First-principles data

atomic H adlayer on the Si-terminated TaSi₂(101̄2) surface, 9.8 at./nm² of H
functional: rev-vdW-DF2
remark: this method missed its lab check on pure metals; metastable, as a structure with another adatom moved lies lower
average H binding energy per atom relative to gas-phase ½ H₂, negative when exothermic: -0.20 eV